Computed values

## GaAs, arsenic-copper pair (AsGa–CuGa), charge 0, atom: As with 4 As at 2.49 to 2.50 Å, part of the defect
HSE06 ΔSCF on r2SCAN geometries results
remark: such values missed their lab check; one k-point can split like atoms by about 0.3 eV
As 3d core-level shift relative to the perfect crystal: 1.84 eV